Simulation summary

| crystal | space group | functional | bandwidth of hyperbolic dispersion [eV] | mean imaginary part of the interband dielectric function from 800 to 2500 nm |
|---|---|---|---|---|
| TlZnEr | P6$_{3}$/mmc, hexagonal | r²SCAN | 0.16 | 38 |